Computed values

TiSi₂ [Fddd, #70], randomly distributed substitutional S on Si sites, 6.2 per 100 lattice sites, or 9% of the Si sites by r²SCAN on PBEsol geometries -> approx. Ti share of PDOS(E_F) 80 %, approx. Si share of PDOS(E_F) 17 %, approx. S share of PDOS(E_F) 3 %